{"compound": "Ba4PtP", "space_group": "No. 15", "system": "(001)-oriented surface, 9.5 Å film", "method": "PBEsol", "vacuum work function [eV]": 2.37}
{"compound": "HfRhNiSn", "space_group": "F-43m", "system": "(110) surface, 6.7 Å film", "method": "OFR2", "density of electronic states g(E) within roughly 0.2 eV on either side of the Fermi level [states/eV per atom]": 0.654}
{"compound": "SrPt4Ge12", "space_group": "Im-3", "method": "vdW-DF-cx", "density of electronic states g(E) within roughly 0.4 eV on either side of the Fermi level [states/eV per atom]": 0.475}
{"compound": "ZrNbTe4", "space_group": "No. 12", "system": "V_Nb×, 36-atom cell, from the pure elements", "method": "OFR2", "remark": "doubtful: it includes the strain energy of another functional's geometry", "formation enthalpy [eV]": 2.65}
{"compound": "TaNbCN", "space_group": "P3m1", "method": "PBEsol", "remark": "without LO-TO splitting", "ω_max(Γ) [cm-1]": 688}
{"compound": "Sc4Sb3Se", "space_group": "Pmm2", "system": "neutral Sc-on-Sb antisite (site 1 of 3), 32-atom cell", "method": "HISS", "density of electronic states g(E) within roughly 0.4 eV on either side of the Fermi level [states/eV per atom]": 0.427}
{"compound": "TiMo7", "space_group": "No. 166", "system": "V_Ti×, 32-atom cell, Ti-rich", "method": "BEEF-vdW", "remark": "doubtful: it includes the strain energy of another functional's geometry", "formation enthalpy [eV]": 3.83}
{"compound": "Ag2GeS3", "space_group": "No. 14", "method": "r²SCAN", "closest atom–atom distance [Å]": 2.189}
{"compound": "SrLa5Au6", "space_group": "No. 12", "system": "Ag_Au (next to 6 Au, 6 La and 2 Sr), 1 in 18", "method": "PBEsol", "substitutional energy [eV]": 1.01}
{"compound": "SrRuSi2", "system": "(010) film, about 8 Å thick (on the ordered crystal's own axes), with Os for the outermost Ru", "method": "HSE06", "density of electronic states g(E) within roughly 0.2 eV on either side of the Fermi level [states/eV per atom]": 0.376}
{"compound": "Ga6PAs2Sb3", "space_group": "P1", "system": "neutral Ga vacancy (site 6 of 6), 24-atom cell, from the pure elements", "method": "r²SCAN", "formation enthalpy [eV]": 2.69}
{"compound": "TlHClBr", "space_group": "No. 8", "system": "(010)-oriented surface, 12.5 Å film", "method": "optB88-vdW", "remark": "doubtful: it includes the strain energy of another functional's geometry", "surface energy [J/m2]": 0.15}
{"compound": "Zr3RhCo2Ga3", "space_group": "No. 189", "method": "HSEsol", "theoretical bandgap energy [eV]": 0.00}
{"compound": "Sb2Se2Te", "space_group": "No. 160", "system": "Ge_Se (6-fold site), 1 in 14", "method": "PET-OMat-S (machine-learned potential)", "remark": "doubtful: it includes the strain energy of another functional's geometry", "substitutional energy [eV]": 1.69}
{"compound": "Nb3V2CN4", "space_group": "No. 156", "system": "v_Nb× (site 3 of 3), 40-atom cell, from the pure elements", "method": "HSE06", "remark": "doubtful: it includes the strain energy of another functional's geometry", "formation enthalpy [eV]": 4.08}
{"compound": "Mo3Te4", "space_group": "No. 148", "system": "Bi_Mo, 1 in 12", "method": "r²SCAN+rVV10", "substitutional energy [eV]": 2.73}
{"compound": "Fr2Ni3S4", "space_group": "No. 69", "method": "PBEsol", "cell volume per atom [Å³ per atom]": 24.6}
{"compound": "Mo4S4Se3Te", "space_group": "No. 1", "method": "HSE06+D3(BJ)", "theoretical largest Eg near the Fermi energy [eV]": 0.874, "theoretical occupied-unoccupied gap [eV]": 0.874}
{"compound": "MnSnPb", "space_group": "Ima2", "method": "TASK", "density of electronic states g(E) within roughly 0.4 eV on either side of the Fermi level [states/eV per atom]": 0.505, "spin polarization near EF [%]": -34.93, "highest spin moment of any atom [Bohr magnetons]": 3.885}
{"compound": "Mg2PtAl", "space_group": "No. 194", "method": "EAM (force field)", "minimum optical phonon frequency ω_min at the Γ point (imaginary modes negative) [cm-1]": -36.00}
{"compound": "HfVF6", "space_group": "Fm-3m", "system": "Ti substituting for V, 1 in 4", "method": "r²SCAN", "substitutional energy [eV]": 0.04}
{"compound": "TaVWSi6", "space_group": "Fmm2", "method": "WC", "theoretical bandgap energy [eV]": 0.00}
{"compound": "CaFeCoC2", "space_group": "No. 119", "system": "Cd_Ca, 1 in 5", "method": "WC", "density of electronic states g(E) within roughly 0.4 eV on either side of the Fermi level [states/eV per atom]": 0.409}
{"compound": "Sn2Ge2RuP4", "space_group": "No. 1", "method": "PET-OMat-S (machine-learned potential)", "cell volume per atom [Å³ per atom]": 20.6}